Calculated properties

NOClF2 [P21/m, No. 11] by r2SCAN+D4 -> cell volume per atom 16 A^3/atom
KLuSe2 [R-3m, No. 166] by r2SCAN meta-GGA -> ω_max(Γ) without LO-TO splitting 178 1/cm, wavenumber of the most intense Raman band 132 1/cm, scattering efficiency S of the strongest band at Raman shifts above 50 cm⁻¹ 173.0 10⁻⁹ per cm and steradian, total Raman scattering efficiency above 50 cm⁻¹ (excluding LO modes) 213.0 10⁻⁹ per cm and steradian, integrated intensity of the dominant Raman line normalised to the sum over all lines above 50 cm⁻¹ (LO lines excluded) 81 %